DFT results

hexagonal K₃Mo₂O₇I (P6₃/mmc, hexagonal), substitutional tungsten on the molybdenum site (W_Mo), 1/4 substitution
functional: revPBE
remark: doubtful: it includes the strain energy of another functional's geometry
substitution energy: -0.51 eV

Au3AgIn (P3m1)
functional: GGA-PBE
volume per atom: 21.0 Å³/atom